Simulation summary

* F adatom on Rh(100): rev-vdW-DF2 shortest bond from adsorbate F to surface Rh 2.10 Å